| formula | space group | case | theory | remark | result | measured |
|---|---|---|---|---|---|---|
| sphalerite-type CdTe | - | (001) in-plane biaxial strain of -3% | GGA-PBEsol | - | calculated band gap 0.61 eV | unstrained CdTe (sphalerite, F-43m): band gap = 1.5 eV (at Γ) |
| Cs4Si3S3 | Fmm2 | - | PET-OMAD-S (machine-learned potential) | - | minimum optical phonon frequency ω_min at the Γ point (imaginary modes negative) -110.1 cm-1 | - |
| MgZn3S4 | R-3m | - | r2SCAN meta-GGA | - | cell volume per atom 16.6 A^3/atom | - |
| NbWMo2Se8 | P-6m2 | - | GFN1-xTB (tight binding) | doubtful: it relaxed to a cell whose proportions differ from the given one's by over 8% | density of electronic states g(E) within roughly 0.4 eV on either side of the Fermi level 0.338 states/eV per atom | - |